## HfCoRhIn in F-43m
r2SCAN results
mean Bader basin volume (Hf): 13.2 Å³
mean Bader basin volume (Co): 14.7 Å³
mean Bader basin volume (Rh): 20.0 Å³
mean Bader basin volume (In): 16.4 Å³

## Ca2PdInO6 in P21/c
r2SCAN results
mean Bader basin volume (Ca): 11.4 Å³
mean Bader basin volume (Pd): 10.4 Å³
mean Bader basin volume (In): 11.2 Å³
mean Bader basin volume (O): 12.9 Å³